Crystal; Case; Method; Remark; Result
vapor-phase oxidative addition (OA) step PtCl2(CO) + HI → PtHCl2I(CO); -; r²SCAN-D4//ωB97X-D3(BJ); "the same calculation in ωB97M-V missed its lab check on transition metals' reaction enthalpies; a species has a lower, rearranged form"; 298 K reaction enthalpy -45.2 kJ mol⁻¹
gas-phase reaction P(OtBu)3 → P(OH)(OtBu)2 + Me2C=CH2; -; PBE0-D3(BJ); not checked against measurements; "ΔH_298K for the reaction 60.7 kJ mol⁻¹; reaction entropy ΔS_r (298 K, 1 bar) 196 J/(mol K)"
gas-phase reaction cyclo[CH(CH3)CH2CH2CH2CH2] → cyclo[C(CH3)CH2CH2CH2CH] + H2; -; rev-vdW-DF2//PBE0-D3(BJ); not checked against measurements; ΔH_298K of reaction 91.0 kJ mol⁻¹
gas-phase reaction Nb(OEt)5 + HF → NbF(OEt)4 + EtOH; -; PBE0-D3(BJ); not checked against measurements; "ΔH_298K for the reaction -41.4 kJ mol⁻¹; reaction entropy ΔS_r (298 K, 1 bar) 44 J/(mol K)"
the gas-phase reaction GeCl3(NHtBu) → GeCl3(NH2) + Me2C=CH2; -; ωB97M(2)//PBE0-D3(BJ); not checked against measurements; ΔH_298K for the reaction 72.7 kJ mol⁻¹
gas-phase reaction Ga(iPr)Cl2 → GaHCl2 + propene; -; ωB97M(2)//PBE0-D3(BJ); not checked against measurements; ΔH_298K for the reaction 112.3 kJ mol⁻¹
gas-phase reaction Zr(N(CH3)2)3Cp → ZrH(N(CH3)2)2Cp + CH3NCH2; -; rev-vdW-DF2//PBE0-D3(BJ); not checked against measurements; ΔH_298K of reaction 172.8 kJ mol⁻¹
SiCl4 + SiH2I2 → SiCl3I + SiH2ClI (gas-phase ligand exchange); -; CCSD(T)//ωB97X-D3(BJ); not checked against measurements; 298 K reaction enthalpy 6.9 kJ mol⁻¹
the gas-phase reaction AlH2(Me-amd) → AlH + HMe-amd; HMe-amd: N,N'-dimethylacetamidine, Me-amd: N,N'-dimethylacetamidinate; PBE0-D3(BJ); not checked against measurements; "ΔH_298K of reaction 310.4 kJ mol⁻¹; reaction entropy ΔS at T = 298 K and p = 1 bar 144 J/(mol K)"
Ni(CH2CHCH2)2 + Al(CH3)3 → Ni(CH2CHCH2)(CH3) + Al(CH2CHCH2)(CH3)2 (gas-phase ligand exchange); -; ωB97M-V//ωB97X-D3(BJ); not checked against measurements; "298 K reaction enthalpy 136.0 kJ mol⁻¹; Gibbs free energy of the products relative to the reactants at 100 °C and 1 bar 123.5 kJ mol⁻¹; Gibbs free energy of the products relative to the reactants at 200 °C and 1 bar 119.6 kJ mol⁻¹; Gibbs free energy of the products relative to the reactants at 300 °C and 1 bar 115.6 kJ mol⁻¹; Gibbs free energy of the products relative to the reactants at 400 °C and 1 bar 111.5 kJ mol⁻¹"
the gas-phase reaction Ge(nPr)Cl3 → GeHCl3 + propene; -; PBE0-D3(BJ); not checked against measurements; "ΔH_298K for the reaction 143.0 kJ mol⁻¹; reaction entropy ΔS_r (298 K, 1 bar) 165 J/(mol K)"
gas-phase reaction TaF5 + H2S → TaF4(SH) + HF; -; CCSD(T)//PBE0-D3(BJ); not checked against measurements; ΔH_298K for the reaction 67.6 kJ mol⁻¹
the gas-phase reaction SiHBr3 → SiHBr2 + Br; -; RPBE//PBE0-D3(BJ); not checked against measurements; ΔH_298K of reaction 333.8 kJ mol⁻¹
gas-phase reaction MoOF4 + SiH3OH → Mo(OSiH3)(OH)F4; "second reactant: a molecular model of a lone silanol, in its smallest model; surface modeled: silica"; CCSD(T)//ωB97X-D3(BJ); not checked against measurements; 298 K reaction enthalpy 33.0 kJ mol⁻¹
gas-phase ligand exchange Ti(N(CH3)2)2Cl2 + AlH3 → TiH(N(CH3)2)Cl2 + AlH2(N(CH3)2); -; PBE0-D3(BJ)//ωB97X-D3(BJ); not checked against measurements; 298 K reaction enthalpy 32.1 kJ mol⁻¹
the gas-phase reaction WOBr2 → WBr2 + O; -; ωB97M(2)//PBE0-D3(BJ); "not checked against measurements; a ground state's spin is unsure"; ΔH_298K of reaction 755.3 kJ mol⁻¹
the gas-phase reaction TaEtF4 → TaHF4 + C2H4; -; CCSD(T)//PBE0-D3(BJ); not checked against measurements; ΔH_298K for the reaction 137.5 kJ mol⁻¹
gas-phase reaction Ir(CH2CHCH2)(CO)3 → Ir(CO)3 + CH2CHCH2; -; RPBE//PBE0-D3(BJ); not checked against measurements; ΔH_298K of reaction 197.2 kJ mol⁻¹
gas-phase reaction Ru(tmm)(CO)2 + SiH3NHSiH3 → RuH(N(SiH3)2)(tmm)(CO)2; "second reactant: a molecular model of an imide bridge; surface modeled: silicon nitride; tmm: trimethylenemethane"; ωB97M-V//ωB97X-D3(BJ); "not checked against measurements; the pair has a much lower bound form, so the molecule may stay on the site instead; a species has a lower, rearranged form; a species is a high-lying triplet, not what would really form"; "298 K reaction enthalpy 156.5 kJ mol⁻¹; Gibbs free energy of the products relative to the reactants at 100 °C and 1 bar 217.0 kJ mol⁻¹; Gibbs free energy of the products relative to the reactants at 200 °C and 1 bar 232.8 kJ mol⁻¹; Gibbs free energy of the products relative to the reactants at 300 °C and 1 bar 248.2 kJ mol⁻¹; Gibbs free energy of the products relative to the reactants at 400 °C and 1 bar 263.3 kJ mol⁻¹"
the gas-phase oxidative addition Ir(acac)(CO)2 + N2H4 → Ir(acac)(NH2)2(CO)2; acac: acetylacetonate; r²SCAN-D4//ωB97X-D3(BJ); the same calculation in ωB97M-V missed its lab check on transition metals' reaction enthalpies; 298 K reaction enthalpy -46.7 kJ mol⁻¹
gas-phase reaction Bi(OtBu)3 + HF → BiF(OtBu)2 + tBuOH; -; ωB97M(2)//PBE0-D3(BJ); not checked against measurements; ΔH_298K for the reaction -39.1 kJ mol⁻¹
gas-phase reaction MoOBr3 → MoOBr2 + Br; -; PBE0-D3(BJ); not checked against measurements; "ΔH_298K of reaction 268.7 kJ mol⁻¹; reaction entropy ΔS at T = 298 K and p = 1 bar 129 J/(mol K)"
the gas-phase reaction GaH2(iBu) → GaH3 + Me2C=CH2; -; CCSD(T)//PBE0-D3(BJ); not checked against measurements; ΔH_298K for the reaction 95.7 kJ mol⁻¹
gas-phase reaction Ru(CH2CHCH2)2(cod) → Ru(cod) + CH2CHCH2CH2CHCH2; cod: 1,5-cyclooctadiene; rev-vdW-DF2//PBE0-D3(BJ); not checked against measurements; ΔH_298K of reaction 285.2 kJ mol⁻¹